Computed values

a single Sb adatom at a close-packed step of Rh(100) by transition-state theory on PBEsol (remark: the same calculation in r2SCAN+rVV10 missed its lab check on barriers) -> k<sub>hop</sub>,down per path (T = 25 °C) 3.5e-12 s⁻¹, k<sub>hop</sub>,down per path (T = 100 °C) 2.2e-07 s⁻¹, k<sub>hop</sub>,down per path (T = 250 °C) 0.065 s⁻¹, k<sub>hop</sub>,down per path (T = 400 °C) 70 s⁻¹